| formula | space group | case | theory | remark | result |
|---|---|---|---|---|---|
| Cs2Ba4Ag2Au21 | C2/m | - | r²SCAN+rVV10 | - | net magnetic moment 0.00 μB per atom |
| Ca3HfSnO7 | Pmc2_1 | - | r2SCAN meta-GGA | - | bulk modulus 148 GPa |
| Ti6C5H | C2/m | no spin | r2SCAN meta-GGA | - | formation energy -0.98 eV per atom |
| Ba7V4O17 | R-3m | - | HSE06 hybrid DFT | - | calculated band gap 4.70 eV |
| Li5GaAs2S | I-4m2 | - | r²SCAN+rVV10 | - | density 3.15 g/cm³; energy above competing phases 19 meV/atom; cohesive energy 3.22 eV/atom |
| Zn2Ga2O5 | R3m | - | r2SCAN meta-GGA | - | density 5.91 g/cm³; energy above competing phases 89 meV/atom; cohesive energy 4.34 eV/atom |
| Gd8Fe7O24 | P-1 | - | r2SCAN meta-GGA | - | bulk modulus 160 GPa |
| Zr2CuSi2PSe | P4/nmm | - | r²SCAN+rVV10 | - | mean surface energy of the equilibrium shape 0.77 J/m²; share of the equilibrium shape on its main form of face 69 %; flatness of the equilibrium shape 4.82; elongation of the equilibrium shape 1; sphericity of the equilibrium shape 0.64; formation energy of a 5 nm particle -0.838 eV per atom |
| (01-12) Rb2PrTe2Br surface | P-3m1 | against: GaAs | r²SCAN+rVV10 | 4f levels left out | semilocal ionisation energy 4.57 eV; semilocal electron affinity 2.77 eV |
| LaSiN2 | Cmce | - | r2SCAN meta-GGA | - | formation energy -1.25 eV per atom |
| CaAlSi | I41md | - | r2SCAN meta-GGA | - | formation energy -0.43 eV per atom |
| Sr3YScO6 | R-3c | - | HSE06 hybrid DFT | - | calculated band gap 5.24 eV |
| Ni6CuZnN2 | Pm-3m | - | r2SCAN meta-GGA | - | formation energy -0.10 eV per atom |
| Sr2ZrGeO6 | Pnma | - | r2SCAN meta-GGA | - | formation energy -2.97 eV per atom |
| MgTe2O5 | P42/nbc | - | r2SCAN meta-GGA | - | net magnetic moment 0.00 μB per atom |
| CsPt4 | P63/mmc | - | DFT (PBEsol) | - | formation energy 0.10 eV per atom |